DFT results

Calculations on the (21-31) TbPt2Cu3 surface (P6/mmm) with r²SCAN yield a surface energy of 1.67 J/m².
Calculations on AuIn5Te8 (P-42m) with r²SCAN yield an electronic permittivity by r2SCAN of 10.39.
Calculations on ZrNb3C4 (R-3m) with PBEsol yield a shear modulus of 208 GPa and a Young's modulus of 506 GPa.
With PET-MAD, by classical dynamics at 300 K, we obtain for ZrCu2Al5 (I4/mmm) (temperature: 1600) a linear thermal expansion at 300 K in dynamics under a universal potential of 16.4 10⁻⁶/K.
With r2SCAN, for its lowest face, we obtain for LiAuGa (P6_3/mmc) a surface energy of 0.63 J/m² and a work function of 3.45 eV.
With r2SCAN+rVV10, we obtain for K4Pt2C4H (Cm) (remark: the magnetic order is undecided) a largest atomic moment of 0.08 μB, a magnetisation of 0.04 T and a size of the spin polarisation at Fermi level of 12 %.
With r2SCAN+rVV10, we obtain for Na3AuSe2 (R-3c) a calculated least direct gap of 3.01 eV.
Calculations on Zn2Si2As3P (C2) with r2SCAN+rVV10 yield a density of 4.46 g/cm³, an energy above competing phases of 3 meV/atom and a cohesive energy of 3.51 eV/atom.
With r²SCAN, we obtain for neutral V_Cu in alpha-CuInSe2 a change of the net moment by a vacancy of 0.00 μB.
Calculations on RbCo4Sb12 (Im-3) with r2SCAN+rVV10 yield a magnetic moment of 0.06 μB per atom.
With r²SCAN, we obtain for Fe5GaAl4 (P4/mmm) a largest atomic moment of 2.53 μB, a magnetisation of 0.00 T, a size of the spin polarisation at Fermi level of 0.00 % and a lead of parallel spins over the best other order of -119 meV per magnetic atom.
Calculations on the (210) FeB-type TiSi surface (Pnma) with RPBE yield an adsorption energy of whole H2 in RPBE of -0.17 eV.
Calculations on GaGeSb (P-3m1) with r2SCAN+rVV10 yield a shear modulus of 36 GPa and a Young's modulus of 90 GPa.
With r²SCAN, we obtain for Ni3Ti-type ZrPd3 a density of 10.64 g/cm³, an energy above competing phases of -140 meV/atom, a cohesive energy of 5.34 eV/atom and a states at Fermi level of 0.19 per eV per atom.
With r²SCAN, we obtain for La3Se4 (I-43d) a density of 6.45 g/cm³, a cohesive energy of 5.44 eV/atom and a states at Fermi level of 0.971 per eV per atom.
Calculations on Sr4MoO6 (R-3c) with r2SCAN+rVV10 yield a formation energy of -2.84 eV per atom.